DFT results

We ran r²SCAN-D4//ωB97X-D3(BJ) on gaseous AuO⁻ (singlet, anion of: gold monoxide) and found that its singlet-to-triplet electronic energy change is 0.29 eV. When gaseous Ta(NH2)3 (name: triamidotantalum) is calculated with B2GP-PLYP-D3(BJ)//ωB97X-D3(BJ), the singlet-to-triplet electronic energy change is 0.27 eV. We ran B2GP-PLYP-D3(BJ)//ωB97X-D3(BJ) on gaseous Mo(O)Et⁺ (singlet, rearranged, cation of: ethyloxomolybdenum) (remark: a ground state's spin is unsure) and found that its singlet-to-triplet electronic energy change is 0.03 eV. We ran r²SCAN-D4//ωB97X-D3(BJ) on gaseous RhCl2(OH) (name: dichloro(hydroxo)rhodium) (remark: a ground state's spin is unsure) and found that its singlet-to-triplet electronic energy change is -0.03 eV. When gaseous HfCpMe2⁻ (singlet, anion of: (cyclopentadienyl)dimethylhafnium) is calculated with r²SCAN-D4//ωB97X-D3(BJ), the singlet-to-triplet electronic energy change is 0.12 eV. We ran ωB97M-V//ωB97X-D3(BJ) on gaseous MoO2F⁻ (singlet, anion of: fluorodioxomolybdenum) and found that its singlet-to-triplet electronic energy change is 0.18 eV. When gaseous Mo(NH2)4 (name: tetraamidomolybdenum) is calculated with ωB97M-V//ωB97X-D3(BJ), the singlet-to-triplet electronic energy change is 0.33 eV. When gaseous WO2Cl⁻ (singlet, anion of: chlorodioxotungsten) is calculated with ωB97M-V//ωB97X-D3(BJ), the singlet-to-triplet electronic energy change is 0.47 eV.